[r2SCAN] TiTa4N6(10-12) (space group P6322): workfunction = 3.5 eV
[r2SCAN] NaPd3Ge2(11-21) (space group P6/mmm): workfunction = 4.6 eV
[PBEsol] TaReNiB2 (space group Imm2), (110) surface, no spin: workfunction = 5.1 eV
[r2SCAN] ternary skutterudite Ge3Ir2Se3 (space group R-3), (10-11) surface: workfunction = 4.8 eV